Computed values

With r2SCAN+rVV10, we obtain for the reaction BCl3(g) → BCl2* + Cl* (dissociative adsorption) at the two atoms of one dimer (bare Ge and bare Ge) on 2×1-reconstructed Ge(001), otherwise Cl-terminated (lateral cell area of 2.56 nm²) (remark: this method missed its lab check on barriers; a barrierless path may exist) an activation barrier relative to the adsorbed state of 0.12 eV, an ETS − E(separated reactants) of -0.43 eV, a reverse barrier of 0.78 eV and an energetic span δE, max(Ej − Ei) with state j after state i of 0.12 eV. Calculations on Ge dangling bond back-bonded to two Ge and one O near the Al2O3/Ge(001) interface (0.3 Å into the Ge from interface 2, the lower (001) face of Ge against Al2O3, total charge 0, reaction: Ge• + HF → Ge-F + H) with r2SCAN (remark: one path at one site in one model; not checked against measurements) yield a reaction energy for infinitely separated reactants and products of 1.68 eV. Calculations on an O atom (neighbours Ga at 1.86 Å (which has 4 O), Ga at 1.89 Å (4 O), Ga at 1.95 Å (3 O); 3.18 Å from the defect) at an O vacancy (charge 0; the missing O was bonded to 2 Ga and 1 Zn; nearest metals Zn at 1.6 Å, Ga at 1.7 Å, Ga at 2.4 Å, Ga at 3.1 Å and Ga at 3.2 Å) in amorphous GaZnO_x (Ga/Zn = 2/1) with r2SCAN with half a core hole (remark: such values missed their lab check; a learned potential made the glass) yield an O K-edge XAS onset shift vs. the same atom in the defect-free structure of -0.60 eV and a shift in the center of gravity of the O K-edge absorption relative to the same atom without the defect of 0.05 eV. Calculations on diffusion of the interstitial H in bulk rock-salt TiN with RPBE (remark: not checked against measurements) yield a migration energy (Em) of 0.37 eV. Calculations on an O atom (bonded to 1 Ga and 3 Zn; 3.60 Å from the defect) at an O vacancy (charge 0; the missing O was bonded to 2 Ga and 1 Zn; nearest metals Zn at 1.5 Å, Ga at 1.9 Å, Ga at 2.4 Å, Zn at 3.2 Å and Zn at 3.4 Å) in amorphous Ga-Zn oxide (Ga:Zn = 1:2) with r2SCAN (remark: not checked against measurements; a learned potential made the glass; with the core hole its sign may differ) yield an initial-state contribution to the O 1s binding energy shift from the average over O atoms in the defect-free film of -0.48 eV and an initial-state chemical shift of the O 1s XPS binding energy from the same atom's defect-free value of -0.38 eV. Calculations on gaseous InMe(nBu) (name: butyl(methyl)indium) with binary-encounter-Bethe (BEB) theory on G0W0 levels//ωB97X-D3(BJ) (remark: not checked against measurements) yield a σ_ion (total, electron impact, 50 eV) of 19.6 Å², a σ_ion (total, electron impact, 70 eV) of 20.4 Å², a σ_ion (total, electron impact, 100 eV) of 19.7 Å², a σ_ion (total, electron impact, 200 eV) of 15.5 Å², a σ_ion (total, electron impact, 500 eV) of 9.17 Å² and a σ_ion (total, electron impact, 1000 eV) of 5.58 Å². With r2SCAN, we obtain for an O atom (bonded to 2 In, 1 Ga and 1 Zn; 2.72 Å from the defect) at an O vacancy with one H 2.6 Å away (charge -1; as H on metal; the missing O was bonded to 2 In and 2 Zn; the metals nearest to the vacant site are Zn at 1.6 Å, In at 1.9 Å, In at 2.1 Å, Zn at 2.5 Å and Zn at 3.5 Å) in amorphous indium gallium zinc oxide with an atomic ratio of In:Ga:Zn = 2:1:1 (remark: not checked against measurements; a learned potential made the glass; metals trap two of the electrons, and in HSE06 such forms are almost never as stable as charge +1; without the cell's charged background, about 0.2 eV higher per unit of positive charge; with the core hole its sign may differ) an initial-state contribution to the O 1s binding energy shift from the average over O atoms in the defect-free film of 0.22 eV and an initial-state chemical shift of the O 1s XPS binding energy from the same atom's defect-free value of -0.17 eV. With r2SCAN+rVV10, we obtain for B1-phase Zn0.67Mg0.33O with Hf occupying 4.17% of the cation sites and 4.17% of the cation sites vacant for charge compensation (relaxed lattice parameters and positions (zero stress), one Zn28Mg16Hf2O48 SQS, no configurational averaging) a cell volume normalized per cation site of 19.22 Å^3. With PBEsol, we obtain for the band of the N-C stretch of CH3 bonded to N (one mode per cell) at the reacting site after the step O-HfCl3* + MeNH2 → O-HfCl2(NHMe)* + HCl (earlier: HfCl4 binds at O-H and loses Cl as HCl) on α-cristobalite SiO2(101) surface with 4.9 single silanol groups per nm² (A_cell = 1.6 nm²) (remark: another conformer than in r2SCAN+rVV10; the product may have lower forms) a mean bond distance of the stretching bonds of 1.466 angstrom. With HSE06, we obtain for Pt_Zn in wurtzite zinc oxide [No. 186] (M_tot = 1 μ_B at q = +1, M_tot = 0 μ_B at q = 0) (remark: the spin is unsure; such values missed their lab check) a free-to-bound emission linewidth at 0 K (hole capture in charge state 0) of 0.41 eV. With r2SCAN, we obtain for F dopant at the coincident-lattice interphase boundary between Ru(0001) and body-centred cubic Ta(110) (energetically most stable site, one solute per 0.76 nm², matched 6:5 in surface cells, 19.5° rotated, Ta at 0.2% and -1.8% strain) (remark: an idealized interface, with no sites tried inside the Ta) a minimum F-Ta distance from the solute of 2.06 angstrom, a Bader charge of solute F of -0.87 e and a F solute Voronoi volume of 12.1 Å^3. Calculations on F on N's site at the threading edge (a-type) dislocation in GaN [P63mc] (Burgers vector 1/3⟨11-20⟩, line along [0001], glide plane (1-100), core structure: 8 ring, one defect per 10.4 Å of line) with r2SCAN (remark: this method missed its lab check in Si; the clean core has a lower form, which was corrected for; the core shifts or is rebuilt, so it depends on the defects' spacing) yield a defect–dislocation binding energy at EF = EV + 0.5 eV, positive for attraction of 1.96 eV and a defect–dislocation binding energy at EF = EV + 2.03 eV, positive for attraction of 5.14 eV. With PBEsol, we obtain for the band of the symmetric stretch of H bonded to Hf and Si (mixed with the antisymmetric stretch of H bonded to Hf and Si; 2 modes per cell) at the reacting site after the step O-H* + SiH3(NSi2H6) → O-SiH3* + disilazane on hydroxylated m-HfO2(-111) with 2.3 terminal and 2.3 bridging OH groups per nm² (A_cell = 1.3 nm²) (remark: such values missed their lab check in r2SCAN+rVV10; the product may have lower forms) an intensity-weighted band centre (harmonic) of 1280 cm-1. Calculations on an O atom (bonded to 1 Ga and 3 Zn at 1.83 to 2.32 Å) in amorphous indium gallium zinc oxide with an atomic ratio of In:Ga:Zn = 1:1:4 (quenched structure 5, no defects) with r2SCAN with semicore states (remark: such values missed their lab check; a learned potential made the glass) yield a ¹⁷O quadrupolar coupling constant C_Q of -2.70 MHz. Calculations on an ordered monolayer of the thiol C11H25NS (R-SH → RS* + ½ H2, R = 11-aminoundecyl) on bare (0001)-oriented cobalt surface with optB88-vdW on rev-vdW-DF2 geometries (remark: not checked against measurements; a small difference, which magnifies errors) yield a reaction energy per additional molecule as coverage goes from 3.81 to 4.76 nm⁻² (negative if favourable) of -3.1 eV and a reaction energy per additional molecule as coverage goes from 4.76 to 5.44 nm⁻² (negative if favourable) of -2.9 eV. With r2SCAN+rVV10 with HSE06 band edges, we obtain for Be on Ge's site in Ge4Se3S [P-1] (an ordered alloy, on the 2i site with 1 S + 2 Se neighbours at a mean 2.53 Å) (remark: a lower state may be missing) an only stable charge state of 0.00 e. With HSE06 on r2SCAN geometries, we obtain for a Zn atom (neighbours O at 1.95, 2.04, 2.05, 2.11 and 2.45 Å; H at 1.97 Å; nearest metal Zn at 2.72 Å; 1.97 Å from the defect) at interstitial H (charge -1; as H on metal; nearest metals Zn at 2.0 Å, In at 2.0 Å, Zn at 2.0 Å, Zn at 2.3 Å and Zn at 3.1 Å) in amorphous InZnO_x (In/Zn = 2/1) (remark: such values missed their lab check; a learned potential made the glass; it may ionize in a larger cell; usually not the lowest form at this charge) a ⁶⁷Zn C_Q of -20.7 MHz and an asymmetry parameter η of the electric field gradient tensor of 0.62. With HSEsol, we obtain for Ga_In in c-indium oxide (lowest-energy configuration for each charge state) (remark: not checked against measurements) a relaxation volume (charge state +1, electron reservoir at the VBM) of -6.5 Å^3 and a relaxation volume in charge state +1 with the Fermi level at the conduction band minimum of -0.9 Å^3. Calculations on PH adsorbed on Co/Si-terminated CoSi2(110) with r2SCAN+rVV10//rev-vdW-DF2 (remark: the same calculation in rev-vdW-DF2 missed its lab check) yield a ΔE_form (ref. PH3(g) and H2(g)) of -1.07 eV. With HSE06, we obtain for a Si vacancy near the interface of HfO2 on Si(001) (1.6 Å into the Si from interface 2, the lower (001) face of Si against HfO2, at a site bonded to 4 Si) (remark: one site in one model; the defect moves or rebonds away from this site) a M_tot (spin) for charge state +1 of 1 μ_B, a minimum Si–Si distance across the vacancy (q = +1) of 2.43 angstrom and a max. Hirshfeld spin per atom (Si, q = +1) of 0.49 μ_B. With HSE06, we obtain for a N3≡Ga• dangling bond near the HfO2/GaN(0001) interface (0.7 Å into the GaN from interface 1, the Ga face, (0001), of GaN against HfO2, total charge 0, reaction: Ga• + H2O → Ga-OH + H) (remark: one path at one site in one model; the end was held apart, and is no minimum; the released atom ends up bonded, not free; a doubtful saddle; no saddle lies above both ends; the climb out of an intermediate well exceeds this barrier; more than one step, with one saddle converged; not checked against measurements) a reverse barrier of 0.00 eV. With r2SCAN+rVV10, we obtain for a free-standing (100) film of 8 cation layers cut from rock salt (Fm-3m) AlN (2×2 cell, with 3 H2O taken up on each face per 32 Å² cell) (remark: not checked against measurements) an energy of the crystal that it was cut from relative to the bulk wurtzite (P63mc) phase of 289.1 meV per cation. With r2SCAN+rVV10, we obtain for molybdenum at the coincidence interface joining Ru(0001) to a graphene bilayer (one solute atom per 0.82 nm², matched at 13:16 surface cells, rotated by 13.9°, graphene strained by -1% and -1%) (remark: not checked against measurements; an idealized interface, with no sites tried inside the graphene) a free-surface segregation energy from a substitutional site in bulk Ru (negative if bound) (solute on the graphene fracture surface) of 5.86 eV. With transition-state theory on HSE06-D3(BJ)//r2SCAN+rVV10 with a ωB97M-V cluster correction, we obtain for the etch step (*Si)SiF3 + Br(g) → *Si• + SiBrF3(g) (Br• breaking the last Si-Si back bond; once the site has reacted with 2 F2) on Si(110), with one F on each top Si atom (1.25 nm² cell) (remark: r2SCAN+rVV10 missed its lab check on barriers; a lower path may exist; semilocal DFT tends to lower or remove radicals' barriers; without the halogen atom's spin-orbit coupling) a common logarithm of the reaction frequency per free site in s⁻¹ at 25 °C, gas supplied at 1 Torr of -5.8, a common logarithm of the reaction frequency per free site in s⁻¹ at 250 °C, gas supplied at 1 Torr of -1.5 and a common logarithm of the reaction frequency per free site in s⁻¹ at 600 °C, gas supplied at 1 Torr of 0.8.